First-principles data

formula, system, functional, remark, "Ga 1s binding energy shift in the initial-state approximation, relative to the Ga mean in the pristine film [eV]", initial-state Ga 1s core-level shift (CLS) from the same atom's binding energy in the pristine structure [eV]
amorphous indium gallium oxide with an atomic In:Ga ratio of 1:2, "Ga atom (bonded to 4 O; to 5 O without the defect; 2.11 Å from the defect) at an O vacancy (charge +2; the missing O was bonded to 3 Ga; nearest metals Ga at 1.8 Å, Ga at 2.1 Å, Ga at 2.8 Å, In at 3.1 Å and Ga at 3.5 Å)", r2SCAN meta-GGA, "not checked against measurements; a learned potential made the glass; without the cell's charged background, about 0.2 eV higher per unit of positive charge; with the core hole its sign may differ", 0.00, 0.14